Calculated properties

At the DFT-PBEsol level, an Al dopant on a Si site in monoclinic SnMgSi2O7 (C2) (1/6 substitution) shows a net spin moment of the cell of 1 μB and a largest spin moment on one atom of 0.338 μB.
At the DFT-PBEsol level, a Ga dopant on a Si site in trigonal Mg2SiO4 (P-3m1) (1/6 substitution) shows a net spin moment of the cell of 0.986 μB and a largest spin moment on one atom of 0.147 μB.
According to DFT-PBEsol, a N dopant on an O site (site 2 of 3) in tetragonal Ti2LaKO6 (P4/mmm) (8.33% N doping) has a net spin moment of the cell of 1.001 μB and a largest spin moment on one atom of 0.453 μB.
According to DFT-r2SCAN, a neutral vanadium vacancy defect in monoclinic V2MgCl6 (C2/m) (calculated in a cell of 27 atoms) (remark: not the ground state) has a net spin moment of the cell of 13 μB and a largest spin moment on one atom of 2.525 μB.
At the DFT-PBEsol level, a neutral native Cl interstitial in elpasolite LaNaCs2Cl6 (calculated in a cell of 30 atoms) shows a net spin moment of the cell of 1 μB.
According to DFT-PBEsol, a neutral H interstitial in BaPbF6 (R-3m) (24-atom cell) has a net spin moment of the cell of 1 μB and a largest spin moment on one atom of 0.190 μB.
According to DFT-PBEsol, a Ta dopant on an Y site in A-type Y2O3 (P-3m1) (1/18 substitution) has a net spin moment of the cell of 2 μB and a largest spin moment on one atom of 0.669 μB.
At the DFT-r2SCAN level, a Co dopant on a Ge site in ilmenite-type ZnGeO3 (R-3) (1/8 substitution) shows a net spin moment of the cell of 5 μB and a largest spin moment on one atom of 3.186 μB.
At the DFT-r2SCAN level, a Zn dopant on a Ga site (site 2 of 3) in monoclinic GaInN2 (Pm) (1/6 substitution) (remark: doubtful) shows a net spin moment of the cell of 0.211 μB and a largest spin moment on one atom of 0.054 μB.
At the HLE17 level, an O dopant on a F site in trigonal Sr2CN2F2 (P-3m1) (1/8 substitution) shows a net spin moment of the cell of 1.017 μB and a largest spin moment on one atom of 0.224 μB.
At the r2SCAN+D4 level, Li substituting for Cu (site 1 of 2) in BaCu3O4 (Cmmm) (16.7% Li) shows a net spin moment of the cell of 2 μB and a largest spin moment on one atom of 0.579 μB.
According to HLE17, a neutral native Si interstitial in tugtupite (AlBeNa4Si4O12Cl) (calculated in a cell of 46 atoms) has a net spin moment of the cell of 2 μB and a largest spin moment on one atom of 0.644 μB.